Simulation summary

hybrid DFT (HSE06) run on NbCsNa2O4 [I-42m] finished: volume = 18.2 Å³ per atom
DFT (r2SCAN) run on NiFeNbSi2 [I-4m2], cell parameters taken from ZrFeNiSi2 (remark: without LO-TO splitting) finished: top optical phonon = 526 cm⁻¹